Q: What does DFT-LDA give for Cd2 In1 Na1 S4 (space group No. 25)?
A: The computed band gap Eg is 0.46 eV.

Task: estimate the r2SCAN+D3(BJ) result for S6 Se2 V1 W3 (space group No. 156) (external pressure of 4 GPa).
Answer: computed band gap Eg 0.00 eV

Q: What does HSE12s give for Al6 Ni1 Ti1 (space group No. 12) (C2/m ordered phase, 50% dissimilar pairs)?
A: The computed band gap Eg is 0.00 eV.

Task: estimate the HSE06 hybrid DFT result for Er1 O8 Rb3 V2 (space group No. 164) (under biaxial strain of +2.4% in the (11-20) plane) (remark: not the ground state).
Answer: computed band gap Eg 4.95 eV

Task: estimate the HSE06 hybrid DFT result for In5As3S3 (space group Pmm2) (+1.2% biaxial strain in the (010) plane).
Answer: computed band gap Eg 1.05 eV

Task: estimate the r2SCAN meta-GGA result for Pt1 Re3 (space group No. 221) (constrained to the Mn3Pt lattice).
Answer: computed band gap Eg 0.00 eV

Task: estimate the HSE06 hybrid DFT result for As1 Ga2 In2 Sb3 (space group No. 156).
Answer: computed band gap Eg 0.00 eV

Q: What does HSE06 hybrid DFT give for Pt1 Se3 Sn1 (space group No. 12) ([100], [010] shear strain component = +1.8%)?
A: The computed band gap Eg is 1.58 eV.